Computed values

GGA-PBEsol predicts that CrCo<sub>2</sub> (Cmcm, orthorhombic) has a density of states N(E) averaged over approximately E<sub>F</sub> ± 0.2 eV of 1.115 states/eV per atom, a modulus of rigidity (Hill average) of 156.3 GPa, a Hill-averaged Young's modulus of 398.2 GPa, a Voigt-Reuss-Hill Poisson ratio ν<sub>VRH</sub> of 0.274, a speed of sound (longitudinal, polycrystalline) of 7.388 km s⁻¹ and a transverse sound velocity v<sub>t</sub> of the polycrystalline aggregate of 4.121 km s⁻¹.
rSCAN gives YCuO<sub>3</sub> (Pm-3m, cubic) a density of states N(E) averaged over approximately E<sub>F</sub> ± 0.2 eV of 0.196 states/eV per atom.
r²SCAN predicts that CrTiF5 (Immm) has a density of states N(E) averaged over approximately E<sub>F</sub> ± 0.2 eV of 0.135 states/eV per atom, a degree of spin polarisation around E<sub>F</sub> of 100 % and a largest atomic spin magnetic moment of 3.327 Bohr magnetons.
GAM gives Ir3AgCu4 (Cm) (+1% biaxial strain in the (001) plane) a density of states N(E) averaged over approximately E<sub>F</sub> ± 0.2 eV of 1.093 states/eV per atom.
vdW-DF3-opt2 predicts that HfNiSi<sub>3</sub> (Cmmm, orthorhombic) has a density of states N(E) averaged over approximately E<sub>F</sub> ± 0.2 eV of 0.189 states/eV per atom.
GGA-PBEsol predicts that YRh<sub>3</sub>B<sub>2</sub> (P6/mmm, hexagonal) has a density of states N(E) averaged over approximately E<sub>F</sub> ± 0.2 eV of 0.385 states/eV per atom, a modulus of rigidity (Hill average) of 119.8 GPa, a Hill-averaged Young's modulus of 306.6 GPa, a C11 of 414.3 GPa, a C12 of 120.1 GPa and a C13 of 169.2 GPa.
r²SCAN gives Co<sub>4</sub>ZnIn<sub>3</sub> (P4/mmm, tetragonal) a density of states N(E) averaged over approximately E<sub>F</sub> ± 0.2 eV of 0.549 states/eV per atom, a modulus of rigidity (Hill average) of 76.74 GPa, a Hill-averaged Young's modulus of 198.4 GPa, a C11 of 226.2 GPa, a C12 of 127.0 GPa and a C13 of 125.0 GPa.
GGA-PBEsol gives Fe<sub>4</sub>IrRhSi<sub>2</sub> (P-4m2, tetragonal) a density of states N(E) averaged over approximately E<sub>F</sub> ± 0.2 eV of 0.478 states/eV per atom, a degree of spin polarisation around E<sub>F</sub> of -6.78 % and a largest atomic spin magnetic moment of 2.806 Bohr magnetons.